[GAM] YZnPS, sheet: electron affinity = 4.6 eV
[TASK] Li2PbO3 [C2/c], (010) surface, 13.9 Å film: electron affinity = 3.4 eV